DFT results

We ran r²SCAN with HSE06 band edges + a hydrogenic model with r²SCAN's band mass on interstitial potassium in ordered Ga0.875Al0.125As [#216] (ordered alloy, at the chemical-potential limit that minimizes the defect formation energy, μ_K = -0.83 eV referenced to the element) (remark: a lower state may be missing; not checked against measurements) and found that its E_f(q = 0, E_F = E_VBM) is 3.98 eV.
When potassium at the zinc position in ordered Mg0.125Zn0.875Se [#216] (ordered alloy, 4b site with 4 Se nearest neighbors at an average distance of 2.47 Å, under the growth conditions most favorable for the defect, Δμ_K = -2.18 eV and Δμ_Zn = -1.56 eV relative to the elemental phases) is calculated with r²SCAN with HSE06 band edges (remark: not converged with the cell's size; not checked against measurements), the E_f(q = +1, E_F = E_VBM) is 2.39 eV, the E_f(q = -1, E_F = E_VBM) is 3.02 eV and the defect formation energy with E_F halfway between the VBM and CBM is 1.78 eV.
When interstitial platinum in stibnite (Sb2S3) (dopant-favourable growth limit, μ_Pt − μ_Pt(elemental) = -0.8 eV) is calculated with r²SCAN+rVV10 with HSE06 band edges (remark: a lower state may be missing; not checked against measurements), the E_f(q = -2, E_F = E_VBM) is 3.70 eV and the defect formation energy with E_F halfway between the VBM and CBM is 1.34 eV.
When Gd on Zn's site in MgZn3Se4 [P-43m] (an ordered alloy, with chemical potentials relative to the elements of 0 eV for Gd and 0 eV for Zn) is calculated with r²SCAN with HSE06 band edges (remark: the guest's 4f shell is frozen; not checked against measurements), the E_f(q = +1, E_F = E_VBM) is -3.33 eV, the E_f(q = -1, E_F = E_VBM) is 2.43 eV and the defect formation energy with E_F halfway between the VBM and CBM is -2.01 eV.
We ran r²SCAN with HSE06 band edges on zinc at the gallium position in ordered Ga0.75Al0.25P [#215] (ordered alloy, at the chemical-potential limit that minimizes the defect formation energy, μ_Zn = -0.2 eV and μ_Ga = -0.65 eV referenced to the elements) (remark: not checked against measurements) and found that its E_f(q = -1, E_F = E_VBM) is 1.09 eV and its defect formation energy with E_F halfway between the VBM and CBM is -0.05 eV.
We ran r²SCAN+rVV10 with HSE06 band edges on Ca on Al's site in Al4Sb3As [P-43m] (an ordered alloy, in the growth that favours it most, with chemical potentials relative to the elements of -2.25 eV for Ca and -0.48 eV for Al) (remark: not checked against measurements) and found that its E_f(q = +1, E_F = E_VBM) is 2.36 eV, its E_f(q = -1, E_F = E_VBM) is 2.52 eV and its defect formation energy with E_F halfway between the VBM and CBM is 1.81 eV.
We ran HSE06 on interstitial titanium in 2H-WSe2 (chemical potentials referenced to the elemental phases) (remark: a lower state may be missing; a hybrid suits this metal reservoir poorly; not checked against measurements) and found that its E_f(q = +2, E_F = E_VBM) is 0.10 eV.
We ran HSE06 on interstitial magnesium in ordered ZnSe0.25S0.75 [#215] (ordered compound, μ_i set to the pure elements) (remark: a lower state may be missing; the guest may have taken a host atom's site; not checked against measurements) and found that its E_f(q = 0, E_F = E_VBM) is 2.77 eV.